Computed values

| crystal | symmetry | method | result |
|---|---|---|---|
| ScTi4N5 | I4/mmm | r²SCAN | magnetic moment 0.0 μB per atom |
| LuBiB₁₅C₁₁N₁₅H₂₆Te₃ | P1 | r²SCAN+rVV10 | V/N 10 Å³ per atom |